Simulation summary

Formula  Space group  Case  experiment  Theory  Remark  Result
VSiC$_2$  #160  -  -  DFT-HSE06  -  near-Fermi-level density of states (DOS, window half-width ≈ 0.2 eV) 0.307 states/eV per atom; ⟨v$_F$⟩ 4.006 10⁵ m/s
RuTi2O6  P312  -1.5% biaxial strain in the (0001) plane  -  mBEEF  -  near-Fermi-level density of states (DOS, window half-width ≈ 0.2 eV) 0.283 states/eV per atom; spin polarization near the Fermi level -98.80 %; highest spin moment of any atom 1.337 μ_B
Ti4O5  I4/m  -  -  HSE12s  -  near-Fermi-level density of states (DOS, window half-width ≈ 0.2 eV) 0.204 states/eV per atom
Pt$_2$Au  #227  -  -  DFT-r2SCAN  -  near-Fermi-level density of states (DOS, window half-width ≈ 0.2 eV) 0.508 states/eV per atom
Sc$_2$Mn$_3$Ga  #166  at p = 5 GPa  -  DFT-PBEsol  -  near-Fermi-level density of states (DOS, window half-width ≈ 0.2 eV) 0.807 states/eV per atom
CoPt$_7$Si$_2$  #139  -  -  DFT-PBEsol  -  near-Fermi-level density of states (DOS, window half-width ≈ 0.2 eV) 0.746 states/eV per atom; spin polarization near the Fermi level -47.72 %; highest spin moment of any atom 2.092 μ_B; E$_{MCA}$ (positive: easy axis, negative: easy plane) 0.086 meV atom⁻¹; magnetocrystalline anisotropy energy per unit volume (positive values favor an easy axis) 0.929 MJ/m³; μ$_{orb}$ of the most magnetic element -0.020 μ_B
Fe$_4$Co$_3$Ni  #139  -  -  DFT-PBEsol  -  near-Fermi-level density of states (DOS, window half-width ≈ 0.2 eV) 1.067 states/eV per atom; spin polarization near the Fermi level -74.12 %; highest spin moment of any atom 2.682 μ_B; E$_{MCA}$ (positive: easy axis, negative: easy plane) 0.016 meV atom⁻¹; magnetocrystalline anisotropy energy per unit volume (positive values favor an easy axis) 0.229 MJ/m³; μ$_{orb}$ of the most magnetic element 0.056 μ_B
Mo$_2$WN  #194  -  -  WC  -  near-Fermi-level density of states (DOS, window half-width ≈ 0.2 eV) 0.719 states/eV per atom
LaAlSi$_2$  #164  -  -  rev-vdW-DF2  -  near-Fermi-level density of states (DOS, window half-width ≈ 0.2 eV) 0.293 states/eV per atom
α′-CoFe  -  +1.5% biaxial strain parallel to (110)  unstrained Fe0.5Co0.5 (alloy): magnetic anisotropy constant -0.0068 MJ/m³ (293 K, K1); unstrained CoFe (Pm-3m): ordered moment 2.9 μB (for Fe)  DFT (LDA)  -  near-Fermi-level density of states (DOS, window half-width ≈ 0.2 eV) 0.923 states/eV per atom; ⟨v$_F$⟩ 3.244 10⁵ m/s; spin polarization near the Fermi level -65.98 %; highest spin moment of any atom 2.613 μ_B; E$_{MCA}$ (positive: easy axis, negative: easy plane) -0.026 meV atom⁻¹; magnetocrystalline anisotropy energy per unit volume (positive values favor an easy axis) -0.386 MJ/m³
Ni$_2$Cu$_4$Al  #160  -0.8% biaxial strain parallel to (0001)  -  DFT-HSE06  -  near-Fermi-level density of states (DOS, window half-width ≈ 0.2 eV) 0.273 states/eV per atom; highest spin moment of any atom 1.085 μ_B
IrFeZn$_6$  #25  -  -  HISS  not the ground state  near-Fermi-level density of states (DOS, window half-width ≈ 0.2 eV) 0.235 states/eV per atom; spin polarization near the Fermi level -9.62 %; highest spin moment of any atom 2.926 μ_B